First-principles data

| Crystal | Space group | System | Theory | Result |
|---|---|---|---|---|
| Sr₂ZrHfO₆ | P4/mcc | - | MACE-MPA-0 (machine-learned potential) | ω_max(Γ) of the simulation cell 778.6 cm⁻¹; relative energy vs. I4/m ordering 0.418 meV/atom |
| SrPbTi₂O₆ | Imm2 | [001] axis strained uniaxially by +1.5% | DFT-PBE | ω_max(Γ) of the simulation cell 788.4 cm⁻¹; ΔE vs. the undeformed cell 0.911 meV/atom; axial stress under uniaxial loading (tensile positive) 1.541 GPa |